* Ti8Mo2Os (C2/m): r²SCAN atomic volume 16 Å^3/atom